DFT results

## the reaction SiH2I2* → SiH2I* + I* on Ru/Si-terminated CsCl-type RuSi(110) precovered with 12.3 O per nm², 0.97 nm² cell
RPBE//rev-vdW-DF2 results
remark: the surface itself rearranges; the layer rearranges into a lower form than its reference; it may split as it lands; the layer has a lower arrangement that the search missed; counts from the reactant's rearranged layer; the search may have missed a lower arrangement of the layer; may include a further rebuilding of the surface; the reactant is unbound in this method, so this means little
activation barrier relative to the adsorbed reactant: 2.04 eV

## elementary step AlCl₂* → AlCl* + Cl* on the Al/Cu-terminated θ-CuAl₂(101) surface
r2SCAN+rVV10//rev-vdW-DF2 results
remark: the same calculation in rev-vdW-DF2 missed its lab check
activation barrier relative to the adsorbed reactant: 0.26 eV

## dissociation of adsorbed CH₃C(CH₃)NCCH₂ into adsorbed CH₃CCH₃ and CH₂CN on Ni/Si-terminated NiSi(010) (lattice parameters b < a < c)
r2SCAN+rVV10//rev-vdW-DF2 results
remark: the same calculation in rev-vdW-DF2 missed its lab check
activation barrier relative to the adsorbed reactant: 1.30 eV

## reaction Hf(Cp)* → Hf(cyclo[CCHCHCHCH])* + H* on Hf/N-terminated HfN(100)
r2SCAN+rVV10//rev-vdW-DF2 results
remark: the same calculation in rev-vdW-DF2 missed its lab check
activation barrier relative to the adsorbed reactant: 1.16 eV

## surface reaction Ni(CH₃C(O)CHC(CH₂)O)(ads) → Ni(ads) + CH₃C(O)CHC(CH₂)O(ads) on Ni₂Al₃(101̄1) (Al termination)
rev-vdW-DF2 results
remark: this method missed its lab check; the saddle is mainly another motion than the bond's breaking
activation barrier relative to the adsorbed reactant: 0.86 eV

## CH₃CH(CH₃)OH* dissociation into CH₃C(CH₃)OH* + H* on the Rh(111) surface at an acac coverage of 1.9 nm⁻², 1.57 nm² cell, acac: acetylacetonate
r2SCAN+rVV10//rev-vdW-DF2 results
remark: the same calculation in rev-vdW-DF2 missed its lab check on clean surfaces' barriers; the barrier may be too high, as the path starts above the reactants' lowest state; the slab's lower magnetic state isn't used
activation barrier relative to the adsorbed reactant: 1.17 eV

## CH₃OH(ads) → CH₂OH(ads) + H(ads) on Ir(111) at a Cl precoverage of 7.8 nm⁻², A = 1.03 nm²
RPBE//rev-vdW-DF2 results
remark: the layer rearranges into a higher form than its reference, and a lower one may exist; the barrier may be too high, as the path starts above the reactants' lowest state; the search may have missed a lower arrangement of the layer; the reactant is unbound in this method, so this means little
activation barrier relative to the adsorbed reactant: 1.09 eV

## reaction chd* → cyclo[CH2CHCHCHCHCH]* + H* on Ru(0001) precovered with 1.3 PhEt per nm², 1.59 nm² cell, PhEt: ethylbenzene, chd: 1,3-cyclohexadiene
RPBE//rev-vdW-DF2 results
remark: the top lies below the separated reactants or products
activation barrier relative to the adsorbed reactant: -0.21 eV

## the reaction MoCp2Cl2* → Mo(cyclo[CCHCHCHCH])CpCl2* + H* on Mo(110) precovered with 9.1 CO per nm², 1.75 nm² cell
RPBE//rev-vdW-DF2 results
remark: an adsorbed state may be short-lived; the reactant is unbound in this method, so this means little
activation barrier relative to the adsorbed reactant: 1.71 eV

## elementary step Si₂H₆* → SiH₃SiH₂* + H* on tetragonal WSi₂(112) (Si termination) with CH₃ pre-adsorbed at 4.8 per nm², A = 1.24 nm²
rev-vdW-DF2 results
remark: this method missed its lab check on clean surfaces' barriers
activation barrier relative to the adsorbed reactant: 0.73 eV
transition-state energy relative to the gas-phase reactant: 0.49 eV
change in transition-state energy from the clean surface, with both energies relative to the gas: 0.60 eV

## reaction Al(N(CH3)2)F2* → Al(N(CH3)2)F* + F* on Al-terminated D023-ZrAl3(110)
rev-vdW-DF2 results
remark: this method missed its lab check
activation barrier relative to the adsorbed reactant: 0.47 eV
transition-state energy relative to the gas-phase reactant: -2.20 eV

## reaction CpH* → (Cp)* + H* on Ni-terminated δ-Ni2Si(100) (axes b < a < c) precovered with 15.3 Si per nm², A = 1.05 nm²
optB88-vdW//rev-vdW-DF2 results
remark: the same calculation in rev-vdW-DF2 missed its lab check on clean surfaces' barriers
activation barrier relative to the adsorbed reactant: 1.26 eV
transition-state energy relative to the gas-phase reactant: -0.08 eV
change in transition-state energy from the clean surface, with both energies relative to the gas: 0.82 eV

## the reaction Al(CH3)2Cl* → Al(CH3)Cl* + CH3* on Al/Rh-terminated RhAl(110) precovered with 3.0 PF3 per nm², 1.01 nm² cell
r2SCAN+rVV10//rev-vdW-DF2 results
remark: the same calculation in rev-vdW-DF2 missed its lab check on clean surfaces' barriers
activation barrier relative to the adsorbed reactant: 0.03 eV
transition-state energy relative to the gas-phase reactant: -1.69 eV
change in transition-state energy from the clean surface, with both energies relative to the gas: 0.15 eV

## reaction Co(iPr-dad)2* → Co(CH3CH(CH3)NCHCNCH(CH3)CH3)(iPr-dad)* + H* on Co/Si-terminated CoSi(100) precovered with 0.6 iPr-dad per nm², 1.56 nm² cell, iPr-dad: 1,4-diisopropyl-1,4-diazabutadiene
optB88-vdW//rev-vdW-DF2 results
remark: the same calculation in rev-vdW-DF2 missed its lab check on clean surfaces' barriers
activation barrier relative to the adsorbed reactant: 0.63 eV
change in transition-state energy from the clean surface, with both energies relative to the gas: -0.19 eV

## the reaction RuCl(CO)2* → Ru(CO)2* + Cl* on Al/Ru-terminated RuAl(110)
rev-vdW-DF2 results
remark: this method missed its lab check
activation barrier relative to the adsorbed reactant: 0.39 eV

## reaction Ti(CH₃)Cl* → TiCl* + CH₃* on Al-terminated Al₃Ti(110) precovered with 5.7 Al(CH₃) per nm², A = 1.4 nm²
r2SCAN+rVV10//rev-vdW-DF2 results
remark: the same calculation in rev-vdW-DF2 missed its lab check on clean surfaces' barriers; the layer has a lower arrangement that the search missed; the saddle has no imaginary mode on a rigid slab; the search may have missed a lower arrangement of the layer
activation barrier relative to the adsorbed reactant: 0.74 eV
change in transition-state energy from the clean surface, with both energies relative to the gas: 0.00 eV

## reaction Ni(iPr-amd)2* → Ni(iPr-amd)* + iPr-amd* on Al/Ni-terminated NiAl(110) precovered with 3.0 C2H5 per nm², 1.64 nm² cell, iPr-amd: N,N'-diisopropylacetamidinate
RPBE//rev-vdW-DF2 results
remark: the surface itself rearranges; DFT didn't follow the whole path; the reactant is unbound in this method, so this means little
activation barrier relative to the adsorbed reactant: 0.24 eV

## the reaction NH2* → NH* + H* on Si-terminated Mo5Si3(110)
optB88-vdW//rev-vdW-DF2 results
remark: the same calculation in rev-vdW-DF2 missed its lab check
activation barrier relative to the adsorbed reactant: 1.41 eV

## SiIN(C(CH₃)(NCH₃))(CH₃)* → SiN(C(CH₃)(NCH₃))(CH₃)* + I* step on ScSi(010) (Sc/Si termination, axes c < a < b)
rev-vdW-DF2 results
remark: this method missed its lab check
activation barrier relative to the adsorbed reactant: 0.01 eV

## the reaction Mo(NH2)(PF3)2* → Mo(PF3)2* + NH2* on Mo/N-terminated β-Mo2N(001)
rev-vdW-DF2 results
remark: this method missed its lab check
activation barrier relative to the adsorbed reactant: 0.83 eV

## the reaction Al(hfac)(CH3)* → Al(hfac)* + CH3* on Al/Cu-terminated η2-CuAl(001) (axes b < c < a), hfac: hexafluoroacetylacetonate
r2SCAN+rVV10//rev-vdW-DF2 results
remark: the same calculation in rev-vdW-DF2 missed its lab check
activation barrier relative to the adsorbed reactant: 1.38 eV

## SiH₂I₂* dissociation into SiH₂I* and I* on Si-terminated C54 TiSi₂(111) with 8.8 Si adatoms per nm², A = 1.36 nm²
optB88-vdW//rev-vdW-DF2 results
remark: the same calculation in rev-vdW-DF2 missed its lab check on clean surfaces' barriers
activation barrier relative to the adsorbed reactant: 0.43 eV
reverse barrier height, Eb,rev, from products at infinite separation on the surface: 1.03 eV
transition-state energy relative to the gas-phase reactant: -0.22 eV

## decomposition of surface-bound Si₃H₈ to surface-bound SiH₃SiH₂SiH₂ and H on Si-terminated IrSi(011) (b < a < c) bearing an Si precoverage of 7.6 per nm², A = 1.57 nm²
r2SCAN+rVV10//rev-vdW-DF2 results
remark: the same calculation in rev-vdW-DF2 missed its lab check on clean surfaces' barriers
activation barrier relative to the adsorbed reactant: 0.38 eV
reverse barrier height, Eb,rev, from products at infinite separation on the surface: 1.65 eV
transition-state energy relative to the gas-phase reactant: -0.21 eV

## reaction Hf(CH3O)(MeCp)2(CH3)* → Hf(CH3O)(MeCp)(CH3)* + (MeCp)* on Si-terminated HfSi(210) (axes b < c < a)
RPBE//rev-vdW-DF2 results
remark: DFT didn't follow the whole path; the reactant is unbound in this method, so this means little
activation barrier relative to the adsorbed reactant: 1.01 eV

## the reaction Ta(NH2)I4* → Ta(NH2)I3* + I* on N-terminated ε-TaN(10-11)
RPBE//rev-vdW-DF2 results
activation barrier relative to the adsorbed reactant: 0.05 eV

## splitting of H₂* into 2 H* on IrAl(110) terminated by both Al and Ir, with CH₃ precoverage of 8.8 per nm², A = 1.02 nm²
rev-vdW-DF2 results
remark: this method missed its lab check on clean surfaces' barriers; the barrier may be too low, as DFT didn't follow the whole path
activation barrier relative to the adsorbed reactant: 1.34 eV
reverse barrier height, Eb,rev, from products at infinite separation on the surface: 1.99 eV
transition-state energy relative to the gas-phase reactant: 1.28 eV

## CHCHCHCCH* dissociation into CHCCH* and C₂H₂* on the Co/Si-terminated CoSi₂(110) surface
RPBE//rev-vdW-DF2 results
activation barrier relative to the adsorbed reactant: 1.80 eV

## reaction Ti(N(CH3)2)2Cl2* → Ti(N(CH3)2)Cl2* + N(CH3)2* on Al-terminated γ-TiAl(110) precovered with 5.8 C2H5 per nm², A = 1.37 nm²
rev-vdW-DF2 results
remark: this method missed its lab check on clean surfaces' barriers; the surface itself rearranges; the layer rearranges into a higher form than its reference, and a lower one may exist; may include a further rebuilding of the surface; only an estimate, as no saddle converged
activation barrier relative to the adsorbed reactant: 3.23 eV
transition-state energy relative to the gas-phase reactant: 2.67 eV

## surface reaction CH₃CHOH_ads → CH₃COH_ads + H_ads on single-crystal Pt(111)
rev-vdW-DF2 results
remark: this method missed its lab check
activation barrier relative to the adsorbed reactant: 0.45 eV

## SiH₂Cl₂* dissociation into SiHCl₂* and H* on Si-terminated NiSi₂(111) with 15.6 preadsorbed Ni atoms per nm², A = 1.15 nm²
r2SCAN+rVV10//rev-vdW-DF2 results
remark: the same calculation in rev-vdW-DF2 missed its lab check on clean surfaces' barriers; an adsorbed state may be short-lived; it may split as it lands
activation barrier relative to the adsorbed reactant: 0.10 eV